Simulation summary

* an O vacancy near the interface of monoclinic ZrO2(001) on amorphous SiO2, 0.8 Å into the monoclinic ZrO2 from interface 2, at a site bonded to 2 Zr: HSE06 (remark: one site in one model; this method missed its lab check) E(+2/+1) − E_v, m-ZrO2 3.78 eV, energy of the monoclinic ZrO2 CBM above the (+2/+1) defect transition level 1.43 eV, thermodynamic charge-state transition energy (+2/+1) measured from the valence band top of amorphous SiO2 4.41 eV, (+2/+1) charge transition level below the CBM of amorphous SiO2 3.07 eV, E(+1/0) − E_v, m-ZrO2 4.38 eV, energy of the monoclinic ZrO2 CBM above the (+1/0) defect transition level 0.83 eV